First-principles data

With DFT (LDA), we obtain for the orthorhombic Al2BP3 (100) surface (space group Imm2, #44) (5.4 Å film) a CBM depth below vacuum of 5.37 eV.

Calculations on the trigonal Co2CdF6 (10-10) surface (space group P-31m, #162) (13.4 Å film) with DFT-PBEsol yield a CBM depth below vacuum of 4.96 eV.

Calculations on the tetragonal Cs2GeF2Cl4 (100) surface (space group I4/mmm, #139) (14.0 Å film) with hybrid DFT (HSE06) yield a CBM depth below vacuum of 2.96 eV.

Calculations on the orthorhombic HfPTe (100) surface (space group Immm, #71) (10.8 Å film) with DFT (r2SCAN) yield a CBM depth below vacuum of 4.54 eV.

Calculations on the (10-10) surface of SnGe (space group P63mc) (11.2 Å film, hydrogen-capped) with DFT (LDA) yield a CBM depth below vacuum of 4.23 eV.

Calculations on the (11-20) surface of InAlO3 (space group R3c) (5.1 Å film) with hybrid DFT (HSE06) yield a CBM depth below vacuum of 4.13 eV.

Calculations on the (001) surface of CoAsTe (space group P213) (11.8 Å film) with DFT (r2SCAN) yield a CBM depth below vacuum of 4.61 eV.

Calculations on a (110)-oriented surface of cotunnite (PbCl2) (7.2 Å film) with HSEsol yield a CBM depth below vacuum of 2.95 eV.

With r²SCAN+D4, we obtain for the (010) surface of Cs2TeO2F4 (space group C2/m) (9.4 Å film) a CBM depth below vacuum of 2.44 eV.

With SG4, we obtain for a thin film exposing the (100) face of Cu2Ba2O3 (about 13 Å thick (on the ordered crystal's own axes), with Ca for the outermost Ba) a CBM depth below vacuum of 2.42 eV.

Calculations on the monoclinic AcHO2 (100) surface (space group P2_1, #4) (4.2 Å film) with HISS yield a CBM depth below vacuum of 1.10 eV.

Calculations on a 2D sheet of orthorhombic CrSCl (space group Pmmn, #59) (2 layers) with HSE12 yield a CBM depth below vacuum of 5.23 eV.